Crystal; Space group; System; Functional; Remark; Result
Na2TlTaSe4; I-42m, no. 121; -; DD-r²SCANH; -; computed electronic band gap 3.03 eV
NaPVO4; I-4, no. 82; -; r²SCAN+D3(BJ); -; formation energy -2.23 eV atom⁻¹
monoclinic Ba2BiTaO6; -; -; DFT-LDA; -; average volume per atom 15.3 A^3/atom
Mg2PbZnSe4; I-42m, no. 121; -; WC; -; formation energy -0.83 eV atom⁻¹
CsBrCl2; R-3m; -; vdW-DF-cx; -; bulk modulus B 13 GPa
AgSnGaF6; P3, no. 143; under biaxial strain of -1.5% in the (0001) plane; GGA-PBEsol; -; average volume per atom 13.7 A^3/atom
Ru2PtPd; P4/mmm, no. 123; -; SevenNet-0 (machine-learned potential); -; bulk modulus B 252 GPa
Sr2ZnAl; R3m; -; r2SCAN meta-GGA; -; "density of states within about 0.2 eV of the Fermi energy 0.900 states/eV per atom; avg. Fermi velocity vF 3.545 10⁵ m/s; Drude ħω_p (rms average over x, y and z) 3.571 eV; basal-plane Drude plasma energy ħω_p 3.894 eV; orientation-averaged ρλ product 18.04 10⁻¹⁶ Ω m²; ρλ perpendicular to the c-axis 15.90 10⁻¹⁶ Ω m²"
MgCdZn4Se2Te4; C222, no. 21; -; optB86b-vdW; doubtful: it includes the strain energy of another functional's geometry; excess enthalpy over a mechanical mixture of I-4m2 CdZn2SeTe2 and I-4m2 MgZn2SeTe2 -0.483 meV per atom
MgV2Br6; C2/m, no. 12; lattice parameters set to MgV2Cl6 values; r²SCAN+D3(BJ); -; "mean nearest-neighbour (NN) spacing 2.564 Å; mean distance between the bromine site and the 3 closest atoms 2.568 Å"
La3Au3SbAs2H3; R3, no. 146; -; r2SCAN meta-GGA; -; lowest zone-centre optic mode frequency (negative when imaginary) 48.64 cm⁻¹
TaMo5Pt2; P-4m2; -; r2SCAN meta-GGA; -; computed electronic band gap 0.00 eV
TaC; Cmcm, no. 63; -; PET-OMAD-S (machine-learned potential); without LO-TO splitting; ω_max(Γ) 629 cm⁻¹
ZnSiN2; R3m; -; HLE16; -; electron effective mass 0.29 m_0
CaPtNiGa2; I-4m2, no. 119; -; r²SCAN+rVV10; -; average volume per atom 17.3 A^3/atom
CoPtNiSi3; R3m, no. 160; -; HSE06 hybrid DFT; -; average volume per atom 13.4 A^3/atom